First-principles data

With N12-SX, we obtain for C1 Si1 Ti1 W1 in R3m, rhombohedral ((0001) biaxial strain, ε = +2.4%) a density of states within about 0.2 eV of the Fermi level of 0.426 states/eV per atom and a mean Fermi velocity of 4.470 10⁵ m/s.
With SG4, we obtain for Pd1 Ta1 V1 in P4mm, tetragonal (P = 1.5 GPa) a density of states within about 0.2 eV of the Fermi level of 0.908 states/eV per atom.